Computed values

* NaPbF3 in R3c: DFT-HSE06 calculated min. direct gap 5.78 eV
* NaAlP2S6 in Fdd2: DFT-HSE06 calculated min. direct gap 3.77 eV